First-principles data

At the HSE06 level, Y3Ni4Zn2 in C2/m (on the lattice of Sc3Ni4Zn2) shows a computed VBM–CBM gap of 0.00 eV.

According to SevenNet-0 (machine-learned potential), ErPdO2 in R-3m, #166 has a cell volume per atom of 16.1 A^3/atom.

According to HSE06, In4AuSb5 in R-3m, #166 has a computed VBM–CBM gap of 0.00 eV.

At the LDA level, MoS3 in Imma, #74 shows a cell volume per atom of 18.2 A^3/atom.

According to HSE06, Ti4AuZn3 in P4/mmm, #123 (remark: doubtful: it includes the strain energy of another functional's geometry) has a formation energy of -0.17 eV per atom.

According to SevenNet-l3i5 (machine-learned potential), Zr4C2NO in Imma, #74 has a formation energy of -1.54 eV per atom.

At the HSE06 level, Sr5CaO6 in C2/m, #12 ((010) biaxial strain, ε = -1%) shows a cell volume per atom of 16.4 A^3/atom.

At the r2SCAN level, Ir3CuN in Pm-3m, #221 shows a formation energy of 0.64 eV per atom.

According to PBEsol, Fr4K2ICl5 in P-3m1, #164 (under 2 GPa pressure) has an electron band mass of 0.38 m_0.

At the AM05 level, KScSe2 in P4/mbm, #127 (remark: doubtful: it includes the strain energy of another functional's geometry) shows a formation energy of -1.25 eV per atom.

According to PET-OMat-S (machine-learned potential), Ga2BNAs2 in P3m1, #156 has a B0 of 94 GPa.

According to r2SCAN, Sr2Cu2O5 in Pbam, #55 ([100] axis strained by +2.4%, remaining dimensions unchanged) has a computed VBM–CBM gap of 0.00 eV.